Computed values

At the DFT (r2SCAN) level, CsMgAgSe2 (space group Cmme) shows a conduction-band effective mass of 0.38 m_e.
At the DFT-PBEsol level, MgHg2Te3 (space group Imm2) (at 2 GPa) (remark: without LO-TO splitting) shows a top zone-centre optical mode of 267 1/cm.
According to evGW0@r2SCAN, Cd3MgS3Te (space group R3m) has a calculated bandgap energy of 2.2 eV.
According to TM, Nb2Pt (space group I4/mcm) has a calculated bandgap energy of 0.0 eV. Experimentally, Nb2Pt (P42/mnm) has a band gap of 0 eV (a metal, no gap).